First-principles data

Calculations on Sr2InGaO5 [Cmc21] with r²SCAN yield a largest component of the Pockels tensor of 1.14 pm/V, a (n³r)_max of 8.66 pm/V and a maximum n³r/ε with ε along the applied field of 0.65 pm/V.